Simulation summary

## ordered Ta$_{0.5}$Nb$_{0.5}$Co$_{2}$ (space group F-43m, no. 216), Hf replacing Ta, 1 in 4
PBEsol results
substitution energy E$_{sub}$: -0.4 eV